Computed values

HSE06 hybrid DFT run on CoZr4N5 (I4/m), ferromagnetic (101) sheets with alternating magnetization finished: calculated E_g = 0.0 eV
HSE06 hybrid DFT run on Sn2PtTe6 (P-3m1), (10-10)-plane biaxial strain: -2.4% finished: calculated E_g = 0.0 eV
r2SCAN meta-GGA run on Cs2TlScCl6 (P4/mmm) finished: formation energy = -2.0 eV atom⁻¹
DFT (PBEsol) run on Au6In5 (C2/m) finished: mean atomic volume = 20 Å^3/atom
SG4 run on PdNi2AgIn6 (Pm) finished: average DOS within approximately ±0.2 eV of the Fermi level = 0.269 states/eV per atom
HISS run on Ni7AuAl4 (Pm) finished: calculated E_g = 0.0 eV
MACE-MPA-0 (machine-learned potential) run on MoNbCN (C2/m) finished: B_0 = 239 GPa
DFT-LDA run on CaAlBr6 (Fm-3m) finished: average DOS within approximately ±0.2 eV of the Fermi level = 0.812 states/eV per atom
BEEF-vdW run on body-centered cubic Nb, -2% strain applied along the [001] axis finished: average DOS within approximately ±0.2 eV of the Fermi level = 1.598 states/eV per atom, average Fermi velocity = 5.305 10⁵ m/s, energy relative to the unstrained structure = 3.422 meV atom⁻¹, uniaxial stress (+ tensile, − compressive) = -2.949 GPa
TM run on LaNiPtSn2 (P4/nmm) finished: calculated E_g = 0.0 eV
DFT (PBEsol) run on Ru6Ge2Si (P-62m) finished: theoretical density = 10.77 g cm⁻³, nearest-neighbor distance averaged over all atoms = 2.519 Å, a-axis lattice constant = 7.082 Å, unit-cell edge length c = 2.768 Å, mean first-shell distance ⟨R⟩ for the Ru site = 2.695 Å
HSE06+D3 run on C2HgN2Se2 (C2/m) finished: mean first-shell distance ⟨R⟩ for the Se site = 1.809 Å
r²SCAN+rVV10 run on CSe2 (P42/mnm), P = 4 GPa, initial space group P42/mnm finished: a-axis lattice constant = 4.961 Å, unit-cell edge length c = 5.579 Å, theoretical density = 4.110 g cm⁻³, nearest-neighbor distance averaged over all atoms = 1.684 Å, shortest C–X distance (X any atom) = 1.684 Å
WC run on YLuCr2O8 (I-4m2), ferromagnetic (001) sheets with alternating magnetization finished: net spin moment = 0.0 μB per atom
DFT (PBEsol) run on K5BiO5 (C2/m) finished: m_e* = 0.49 m0
PET-OMAD-S (machine-learned potential) run on BiMoN3 (Ama2) finished: lowest optical phonon frequency at Γ (imaginary shown as negative) = 36.01 cm^-1
BLYP run on Zr3Fe2Au (P4/mmm) (remark: doubtful: it includes the strain energy of another functional's geometry) finished: formation energy = -0.3 eV atom⁻¹
WC run on Ba3ScO (Pm-3m) finished: mean atomic volume = 32 Å^3/atom
r2SCAN meta-GGA run on GaSnBi (I4mm), (100)-plane biaxial strain: -1% finished: mean atomic volume = 26 Å^3/atom
evGW@r²SCAN run on Cs2LiInCl6 (Fm-3m), lattice fixed to that of Cs2LiFeCl6 finished: calculated E_g = 6.3 eV
r2SCAN meta-GGA run on AgPAsN (C2), C2 chemical order, 36% hetero-pairs finished: formation energy = 0.1 eV atom⁻¹
DFT (PBEsol) run on Nb3B4 (Immm), +1.2% strain applied along the [100] axis finished: average DOS within approximately ±0.2 eV of the Fermi level = 0.288 states/eV per atom, energy relative to the unstrained structure = 2.255 meV atom⁻¹, uniaxial stress (+ tensile, − compressive) = 5.981 GPa
HSE06 hybrid DFT run on monoclinic RbCN, 0.5 GPa finished: calculated E_g = 6.8 eV
RPA@r²SCAN run on Sc2NbSb (P4/mmm) finished: formation energy = -0.4 eV atom⁻¹